DFT results

InGaZnO₄ (amorphous, quench rate = 3 K/ps), O vacancy (charge +1; the missing O was bonded to 2 In and 1 Ga; nearest metals Ga at 1.7 Å, In at 1.9 Å, In at 2.4 Å, Zn at 3.2 Å and Zn at 3.3 Å); hybrid DFT (HSE06) (remark: not checked against measurements; a learned potential made the glass); energy relative to the average of the two neighboring charge states (positive if this form is never stable): 0.50 eV